## (100) Sc2Mn2Ga2C surface (space group C2/m, #12), 13.0 Å film
GAM results
DOS near EF (about ±0.2 eV): 0.837 states/eV per atom
spin polarization ratio near the Fermi energy: -18.32 %
largest local magnetic moment (spin contribution): 4.007 μ_B

## (100) TaCo5 surface (space group Cmmm, #65), 7.1 Å film
r2SCAN+rVV10 results
DOS near EF (about ±0.2 eV): 0.728 states/eV per atom
spin polarization ratio near the Fermi energy: -20.17 %
largest local magnetic moment (spin contribution): 1.971 μ_B